Computed values

rev-vdW-DF2 run on Zn₇SSe₆ [Imm2], neutral S on the Se site (site 2 of 3), 28-atom cell, from the pure elements (remark: doubtful: it includes the strain energy of another functional's geometry) finished: E_form = -0.43 eV
PET-OMAD-S (machine-learned potential) run on TiMo₃ [Cmmm], neutral Mo vacancy (next to 6 Mo and 2 Ti), 36-atom cell, Mo-rich finished: E_form = 3.26 eV
r2SCAN+SOC run on ZrIn₆ [Fm-3m], neutral He at an interstitial site, 28-atom cell, In-rich (remark: doubtful: it includes the strain energy of another functional's geometry) finished: E_form = 0.35 eV
PBEsol run on HgZn5S6 [P3m1], neutral Zn vacancy (site 3 of 5), 36-atom cell, from the pure elements finished: E_form = 3.97 eV